Calculated properties

| crystal | space group | case | method | electron affinity [eV] |
|---|---|---|---|---|
| ordered FrBr0.8I0.2 | Immm, No. 71 | (100) slab, d_slab = 7.9 Å | r2SCAN+D3(BJ) | 1.50 |